Q: What does DFT (LDA) give for Hg3Zn5S8 (Pm)?
A: The volume is 20.8 Å³ per atom.